Calculations on the reaction butanal → C4H8O* (in which the surface's O-Si bond parts) on amorphous SiO₂ with 4.1×10¹⁴ OH/cm² (1.45 nm² supercell) with r²SCAN+rVV10 (remark: one patch of a glass that a learned potential made; the slab has a lower form) yield an atoms-in-molecules (AIM) charge of the reacting Si atom at the transition state of 3.34 e and an atoms-in-molecules (AIM) charge of the reacting C atom at the transition state of 0.89 e. Calculations on gaseous IrBr4⁻ (triplet, anion of: iridium tetrabromide) with ωB97X-D3(BJ) yield an Ir Hirshfeld charge of 0.12 e, a charge on each bromine atom by Hirshfeld partitioning of -0.28 e, a Hirshfeld spin density on Ir of 1.49 and an unpaired spin population on each bromine from Hirshfeld analysis of 0.13. With HSE06 on r²SCAN geometries, we obtain for 3C-SiC:Ge (F-43m, [Ge] = 1.5×10²¹ cm⁻³, 3.12% of C sites) (periodic charge-neutral doping, pristine r2SCAN lattice constants, SOC not included) (remark: not checked against measurements) a CB velocity ratio (doped/undoped, corrected for zone folding, at the EF expected for 1 e⁻ per dopant) of 1, a spectral weight of the unfolded conduction band at the level corresponding to one electron per dopant of 92 %, a Ge character of the conduction band at the Fermi level corresponding to one electron per dopant of 2.7 % and a fraction of the conduction band on the replaced host atom prior to doping, at the filling level for one electron per dopant of 0.9 %. With r²SCAN+rVV10, we obtain for polar o-ZrO₂ with 12.5% of the cations replaced by Y and 3.12% of the O sites left vacant as compensation ((001) film, +2% biaxial strain, Zr₂₈Y₄O₆₂ SQS cell, single domain, axis 1 = long axis, axis 3 ∥ P (fluorite reference)) (remark: not checked against measurements; a more distorted form of the stress-free polar phase is lower) an elastic constant C11 of 268 GPa, an elastic constant C22 of 332 GPa, an elastic constant C33 of 336 GPa, an elastic constant C23 of 111 GPa, an elastic constant C13 of 88 GPa and an elastic constant C12 of 88 GPa. Calculations on Gd-doped wurtzite Ga₀.₇₅Sc₀.₂₅N with Gd on 8.33% of cation sites (σ = 0, single SQS configuration, Ga₃₂Sc₁₂Gd₄N₄₈) with GGA-PBEsol (remark: not checked against measurements) yield a static k value perpendicular to the c-axis at fixed strain of 11.63 and an ε33^S (static) of 14.84. With ωB97M(2)//PBE0-D3(BJ), we obtain for gaseous IrCl3 a singlet energy relative to the triplet of 11.1 kJ/mol. Calculations on an As-on-O substitution (As_O) in B1 MgO (optimal growth conditions for doping, As at -0.06 eV and O at -4.67 eV on a chemical-potential scale where the pure elements are 0) with r²SCAN with HSE06 band edges (remark: an unsure finite-size correction; not checked against measurements) yield a charge-state +5 formation energy (EF at the VB maximum) of -0.92 eV, a charge-state +4 formation energy (EF at the VB maximum) of -0.17 eV and a charge-state +3 formation energy (EF at the VB maximum) of 0.86 eV. With LAK on r²SCAN geometries, we obtain for an O atom (bonded to 2 Ga and 1 Zn; 3.86 Å from the defect) at interstitial H (charge -1; as a hydroxyl; nearest metals Zn at 2.2 Å, Ga at 2.2 Å, Ga at 2.6 Å, Zn at 2.8 Å and In at 3.1 Å) in amorphous InGaZnO₄ (remark: such values missed their lab check; a learned potential made the glass; metals trap two of the electrons, and in HSE06 such forms are almost never as stable as charge +1; includes a lasting rearrangement of the glass) a NQCC C_Q for ¹⁷O of 4.38 MHz. Calculations on one Ne atom in Si₄₆N₃₂C₂₆H₂₈ model of a-SiCN:H at 21 at% H (energetically preferred site in one glass model, centered 2.34 Å from the nearest atom of the unperturbed network, closest approach Ne–H at 2.35 Å) with rev-vdW-DF2 on r²SCAN+rVV10 geometries (remark: not checked against measurements; the glass is a bond-switching model; bonds of the glass change; counted from a lower form of the glass) yield an incorporation energy E_inc (free-gas reference, negative means bound) of -0.12 eV. With GGA-PBEsol, we obtain for a Pt vacancy in a stack of amorphous HfO2 between Pt(111) electrodes (in the electrode's outer plane at interface 1, at a site bonded to 1 O + 9 Pt, 9.9×10¹³ per cm²) (remark: one site in one model; only its sign was checked against measurements) an electron Schottky barrier shift (positive if the effective work function rises) of -0.03 eV. With LDA, we obtain for rutile TiO₂ with 1 Ti replaced by Ca and 2 interstitial hydrogen in a supercell of 8 formula units (lowest-energy arrangement identified, zero stress, space group Cm (No. 8), axes of the ideal rutile cell with a ≤ b) (remark: not checked against measurements; undoped rutile TiO2 comes out much too soft; includes local shifts around the defects) an average polar displacement of Ti along a of 0.037 Å, an average polar shift of Ti in the b direction of 0.016 Å, an average polar displacement of Ti along c of 0.000 Å and an ionic polarization calculated from formal charges of 7.3 μC cm⁻². Calculations on an O atom (bonded to 4 Zn at 1.94 to 2.00 Å) (the higher in coupling of 2 such) in amorphous oxide of Ga and Zn in the atomic ratio 1:2 (defect-free quenched configuration #2) with r²SCAN with semicore states (remark: such values missed their lab check; a learned potential made the glass) yield a NQCC C_Q for ¹⁷O of 1.88 MHz. With PBE0-D3(BJ)//ωB97X-D3(BJ), we obtain for the gas-phase dissociative ionization e⁻ + SiHCl2 → SiCl2 + H⁺ + 2 e⁻ (remark: not checked against measurements) a thermochemical reaction threshold ΔE(0 K) of 15.70 eV. With rev-vdW-DF2, we obtain for Mo(C₆H₆)₂(a) → Mo(C₆H₆)(a) + C₆H₆(a) on Mo(110) precovered with 4.6 × 10¹⁴ NH/cm² (surface cell area 1.75 nm²) (remark: this method missed its lab check on clean surfaces' barriers; the clean surface's value is doubtful; the saddle is mainly another motion than the bond's breaking; it binds differently on the clean surface) a coverage-induced shift of the transition-state energy from its clean-surface value, both relative to the gas phase of 1.68 eV. With harmonic transition-state theory on r²SCAN+rVV10//rev-vdW-DF2, we obtain for the reaction SiOCH(CH3)2* → CH3CH(CH3)O* + Si* on Si-terminated C54-TiSi2(111) (remark: the same calculation in rev-vdW-DF2 missed its lab check on barriers) a log10 kf(200 °C) in s⁻¹ of 1.8, a log10 kf(300 °C) in s⁻¹ of 3.6 and a log10 kf(400 °C) in s⁻¹ of 4.9. Calculations on gaseous OsF3 (name: osmium trifluoride) with ωB97M-V//ωB97X-D3(BJ) yield a ground state multiplicity M of 4. Calculations on CH3CHNCH3 adsorbed on Sc/Si-terminated ScSi(010) (axes c < a < b) with optB88-vdW//rev-vdW-DF2 (remark: the same calculation in rev-vdW-DF2 missed its lab check; the program warned about an electronic state) yield a ΔE_ads (negative for stable adsorption) of -1.66 eV and a formation energy relative to CH₄(g), NH₃(g) and H₂(g) of 1.75 eV. Calculations on Te on Au's site at the intrinsic stacking fault on (111) in Au (space group Fm-3m) with r²SCAN (VASP) yield a Bader charge of Te at the site nearest the fault plane of 0.4 e, a d_min(Te–Au) at the site closest to the fault plane of 2.979 Å, an off-site shift Δr(Te) at the site closest to the fault of 0.05 Å, a Bader charge of Te far from the fault of 0.4 e, a minimum Te–Au distance far from the fault plane of 2.972 Å and an off-site shift Δr(Te) at a site remote from the fault of 0.00 Å. With transition-state theory on rev-vdW-DF2//r²SCAN+rVV10, we obtain for the reaction PH2(tBu) → C4H10P* + H* (by P-H scission, with the H going to the surface's O; PH2(tBu) = (tert-butyl)phosphine) on amorphous Al₂O₃ with 7.2×10¹⁴ OH/cm² (A = 1.11 nm², P = 10 Pa) (remark: this method missed its lab check on sticking probabilities; a lower path may exist; one patch of a glass that a learned potential made; the slab has a lower form) an activation energy for reaction out of the adsorbed state from the Arrhenius equation at 250 °C of 1.61 eV, a log10 of the rate constant from the adsorbed state in s⁻¹ at 250 °C of -2.4, a log10(k_rev/s⁻¹) at 250 °C of 8.7 and a log10 of the site-normalised forward rate (s⁻¹) at 250 °C, reverse step neglected of -8.2. Calculations on orthorhombic Pd₄La₃Si₄ (space group Immm) (r²SCAN geometry, a < b < c setting) with PBEsol + Boltzmann transport with a constant mean free path (remark: not checked against measurements) yield an orbital magnetoresistance with the field perpendicular to the current (three-axis average, field × mean free path = 100 T nm) of 2.6 %, an orbital magnetoresistance with the field perpendicular to the current (three-axis average, field × mean free path = 1000 T nm) of 62 %, an ordinary (orbital) longitudinal magnetoresistance averaged over three axes at a field–mean-free-path product of 100 T nm of 0.98 % and an ordinary (orbital) longitudinal magnetoresistance averaged over three axes at a field–mean-free-path product of 1000 T nm of 16 %. Calculations on tin substituting for zinc together with added hydrogen near the amorphous Al₂O₃/amorphous InGaZn₄O₇ interface (2.3 Å into the a-InGaZn₄O₇ from interface 1) with HSE (remark: one site in one model; one charge is only metastable; the glass itself may hold the carrier; this method missed its lab check) yield a (+3/+2) charge transition level above the VBM of amorphous InGaZn₄O₇ of 3.04 eV and a (+3/+1) charge transition level above the VBM of amorphous InGaZn₄O₇ of 2.60 eV. Calculations on gallium and tantalum co-doped ZrO₂, monoclinic P21/c polymorph, 12.5% and 12.5% of cation sites respectively (σ = 0, single SQS configuration, Zr₂₄Ga₄Ta₄O₆₄) with HSE06 on r²SCAN+rVV10 geometries (remark: not checked against measurements) yield a ΔE vs. Pca2_1 of -59.3 meV per formula unit. With rev-vdW-DF2//r²SCAN+rVV10, we obtain for tris(acetylacetonato)ruthenium adsorbed on a full inhibitor layer of acetic acid (bound by AcOH + NH2* → C2H3O2* + NH3; 4.3 per nm²) on amorphous Si₃N₄ with 4.3 NH₂ and 4.3 NH per 100 Å² of surface (1.16 nm² supercell) (remark: not checked against measurements; crowded by its periodic images; one patch of a glass that a learned potential made; the slab has a lower form) a molecular ΔE_ads (negative for binding) of -0.88 eV. With scalar-relativistic LDA, we obtain for an isolated pair of neutral F and Bi atoms (lowest electronic state found, relative to the separate atoms) (remark: not checked against measurements) a two-body interaction energy at 0.6 Å separation of 651.2 eV, a two-body interaction energy at 0.7 Å separation of 380.1 eV and a two-body interaction energy at 0.8 Å separation of 231.5 eV. With harmonic transition-state theory on optB88-vdW//rev-vdW-DF2, we obtain for the reaction C2H5* → C2H4* + H* on Si-terminated ZrSi2(021) (axes c < a < b) (remark: the same calculation in rev-vdW-DF2 missed its lab check on barriers) a log10 kf(200 °C) in s⁻¹ of -2.9, a log10 kf(300 °C) in s⁻¹ of -0.1, a log10 kf(400 °C) in s⁻¹ of 1.8 and a lg(k_rev/s⁻¹) at 300 °C, site-normalised, unit coverages of 2.3. With CCSD(T)//ωB97X-D3(BJ), we obtain for gaseous Re(O)H (name: hydridooxorhenium) (remark: not checked against measurements; a ground state's spin is unsure) a vertical ionization energy of 8.78 eV, an AIE of 8.49 eV, an EA_v of 1.13 eV and an EA_ad of 1.30 eV. Calculations on carbon substituting for oxygen together with added fluorine near the amorphous HfO₂/amorphous In₂O₃ interface (6.4 Å into the a-In₂O₃ from interface 1) with r²SCAN (remark: one site in one model; includes a wider rearrangement of the stack; an unsure charge correction; not checked against measurements) yield an EB, positive when bound, relative to interstitial F 5.8 Å deep in amorphous In₂O₃, EF = E_VBM of amorphous In₂O₃ of -2.48 eV, a binding energy (positive if bound) relative to interstitial F 5.8 Å into the amorphous In₂O₃, Fermi level at mid-gap of amorphous In₂O₃ of -1.54 eV and a binding energy relative to interstitial F 5.8 Å into amorphous In₂O₃, bound positive, Fermi level at the amorphous In₂O₃ conduction band edge of -1.54 eV. With HSE06 on r²SCAN geometries, we obtain for an O atom (bonded to 4 Ga at 1.93 to 2.33 Å) in amorphous indium gallium zinc oxide with an atomic ratio of In:Ga:Zn = 1:2:1 (defect-free quenched configuration #1) (remark: such values missed their lab check; a learned potential made the glass) a NQCC C_Q for ¹⁷O of 3.22 MHz. With rev-vdW-DF2, we obtain for an ordered monolayer of the alkyne C6H10 (R-C≡CH → RCC* + ½ H2, R = butyl) on bare Ru(0001) (3.97 molecules per nm², 1 per cell) (remark: not checked against measurements) an energy change per molecule on reaction of the gas with the uncoated surface (negative if energy is released) of -2.82 eV, an energy change per unit area on reaction of the gas with the uncoated surface (negative if energy is released) of -11.2 eV/nm² and a substrate work function before coating of 5.34 eV. Calculations on the decomposition of chemisorbed or physisorbed C₂H₅ to surface-bound CH₃CH and H on N/Ti-terminated TiN(100) with harmonic transition-state theory on r²SCAN+rVV10//rev-vdW-DF2 (remark: the same calculation in rev-vdW-DF2 missed its lab check on barriers) yield a log10 kf(200 °C) in s⁻¹ of -9.1, a log10 kf(300 °C) in s⁻¹ of -5.4, a log10 kf(400 °C) in s⁻¹ of -2.8 and a lg(k_rev/s⁻¹) at 300 °C, site-normalised, unit coverages of 7.1. With RPBE on r²SCAN+rVV10 geometries, we obtain for a shorted capacitor of wurtzite Al0.75Y0.25N (0001) between Si-ended NiSi2(111) electrodes (8 cation planes thick, ordered alloy with zigzag chains of the rarer cation, fluorite-type NiSi2 strained to fit the film, abrupt single-domain model) (remark: the same calculation in HSE06 missed its lab check) an n-type Schottky barrier with polarisation pointing away from the interface of 1.27 eV, an electron Schottky barrier height with polarization pointing toward the interface of 0.95 eV, a p-type Schottky barrier with polarisation pointing away from the interface of 1.56 eV and a Φp (P pointing toward the interface) of 1.89 eV. Calculations on the reaction SiHF3* → SiF3* + H* on Si-terminated PtSi(011) (axes b < a < c) with harmonic transition-state theory on RPBE//rev-vdW-DF2 (remark: the reactant is unbound in this method, so this means little) yield a log10 kf(200 °C) in s⁻¹ of 7.8, a log10 kf(300 °C) in s⁻¹ of 8.5 and a log10 kf(400 °C) in s⁻¹ of 8.9.